| Formula | Symmetry | System | Method | Remark | Result |
|---|---|---|---|---|---|
| NiPtGe4 | P21212 | - | optB88-vdW | - | density of states within about 0.4 eV of the Fermi level 0.416 states/eV per atom |
| InNi2 | Pnma, orthorhombic | +0.5% [001] uniaxial strain | AM05 | - | density of states within about 0.4 eV of the Fermi level 0.814 states/eV per atom |
| Mn3V6TiZr2 | Immm, orthorhombic | under uniaxial strain of +1% in the [001] direction, other dimensions fixed | r2SCAN+rVV10 | - | density of states within about 0.4 eV of the Fermi level 1.008 states/eV per atom |
| Ti3Rh6MnFe2 | C2/m | - | DFT (PBEsol) | not the ground state | density of states within about 0.4 eV of the Fermi level 1.041 states/eV per atom; spin polarisation near the Fermi level -20.95 %; largest spin moment on one atom 3.022 μB |
| Nb2Te9 | C2/c, monoclinic | using the V2Te9 cell parameters | rev-vdW-DF2 | - | density of states within about 0.4 eV of the Fermi level 0.390 states/eV per atom |
| Pu | I4/mmm | - | MS1 | - | density of states within about 0.4 eV of the Fermi level 2.756 states/eV per atom; largest spin moment on one atom 4.286 μB |
| Ba5YC6 | C2/m | at 2 GPa | TM | - | density of states within about 0.4 eV of the Fermi level 1.125 states/eV per atom |
| GaCoRhTi | F-43m, cubic | - | DFT (r2SCAN) | - | density of states within about 0.4 eV of the Fermi level 0.341 states/eV per atom; spin polarisation near the Fermi level 88.10 %; largest spin moment on one atom 1.197 μB |